DFT results

At the r²SCAN shifted to the HSE06 gap level, tetragonal Nb2PaSrO8 [I-4, #82] shows a n(E ⊥ c) at 589 nm of 2.19 and a refractive index n in the crystallographic c direction at λ = 589 nm of 2.15.
According to r²SCAN, monoclinic InPd3Sb2 [P2_1/m, #11] has a free-carrier plasma frequency of 4.41 eV, an rms electron group velocity at EF of 6.79 ×10⁵ m/s, an interconnect figure of merit ρλ of 18.2 ×10⁻¹⁶ Ω m², a minimum plasma energy ħω_p of 3.44 eV, a ħω_p (max) of 4.93 eV and a ρ0λ along the best axis of 14.5 ×10⁻¹⁶ Ω m².
At the r²SCAN level, tetragonal SnPbPd2Sc2Li2 [P-4m2, #115] shows an enthalpy of formation of -0.75 eV/atom.
At the r²SCAN+rVV10 level, monoclinic TlRb2As [P2_1/m, #11] shows a C44 of 13.0 GPa, a C55 of 6.9 GPa, a C66 of 4.9 GPa, a C15 of -1.1 GPa, a C25 of 1.8 GPa and a C35 of -0.8 GPa.
At the r²SCAN+rVV10 level, monoclinic Sn4SI6 [C2/m, #12] shows an enthalpy of formation of -0.53 eV/atom.
According to r²SCAN, orthorhombic PbNi2Ho2 [Cmmm, #65] has a nearest-neighbour Ni–Ni distance of 2.41 Å, a nearest-neighbour bond length d(Ho–Ni) of 2.82 Å and a nearest-neighbour bond length d(Ni–Pb) of 2.83 Å.
At the r²SCAN level, Cs6VF12 [R-3] shows a nearest-neighbour bond length d(V–F) of 1.78 Å and a nearest-neighbour bond length d(Cs–F) of 2.77 Å.
According to r²SCAN, CsRbHgF6 [P3m1] has an unsigned quadrupole coupling constant (QCC) of Rb of 2.43 MHz and a highest zero-field quadrupole resonance frequency of the Rb nuclei of 1.22 MHz.
At the r²SCAN+rVV10 level, triclinic C8H11N4NaO8 [P-1, #2] shows a per-atom electron population of the occupied H(1s) states of 0.5 and a barycentre of the filled part of the H 1s band referenced to the valence band edge Ev of -7.19 eV.
At the r²SCAN level, orthorhombic ZrLa2O5 [Pnma, #62] shows a per-atom electron population of the occupied La(5d) states of 1.1, a barycentre of the filled part of the La 5d band referenced to the valence band edge Ev of -1.95 eV, a per-atom electron population of the occupied La(4f) states of 0.2, a barycentre of the filled part of the La 4f band referenced to the valence band edge Ev of -0.93 eV, a per-atom electron population of the occupied Zr(4d) states of 1.8 and a barycentre of the filled part of the Zr 4d band referenced to the valence band edge Ev of -2.65 eV.
According to r²SCAN, tetragonal AlAgMg14 [P4/mmm, #123] has a Fermi-level DOS projected onto Ag 4d orbitals (per eV per Ag atom) of 0.030 and a Fermi-level DOS projected onto Al 3p orbitals (per eV per Al atom) of 0.55.
At the r²SCAN level, hexagonal Cu3Ca2Ge [P6_3/mmc, #194] shows an avg. Im ε_inter for λ from 800 to 2500 nm of 33.
At the r²SCAN+rVV10 level, C4H6N4O [P21/c] shows a per-atom electron population of the occupied C(2p) states of 2.2, a barycentre of the filled part of the C 2p band referenced to the valence band edge Ev of -6.01 eV, a per-atom electron population of the occupied H(1s) states of 0.5, a barycentre of the filled part of the H 1s band referenced to the valence band edge Ev of -7.52 eV, a per-atom electron population of the occupied O(2p) states of 4.7 and a barycentre of the filled part of the O 2p band referenced to the valence band edge Ev of -3.40 eV.
At the r²SCAN level, LaNi2GeAs [P4/nmm] shows a color coordinate L* of 72, a CIE a* of -1, a CIE 1976 b* coordinate of 5 and a CIELAB chroma C* of 6.
According to r²SCAN, rhombohedral GaRh3Ca2 [R-3m, #166] has a Fermi-level DOS projected onto Ca 3d orbitals (per eV per Ca atom) of 0.12, a Fermi-level DOS projected onto Rh 4d orbitals (per eV per Rh atom) of 0.54, a Fermi-level DOS projected onto Ga 4s orbitals (per eV per Ga atom) of 0.042 and a Fermi-level DOS projected onto Ga 4p orbitals (per eV per Ga atom) of 0.28.
According to r²SCAN+rVV10, monoclinic LaPb2KBr8 [P2/m, #10] has a mh* (3° from c*) of 1.0 m_0, a hole effective mass at 3 degrees from the crystallographic a direction of 2.2 m_0 and a hole effective mass along the b axis of 7.8 m_0.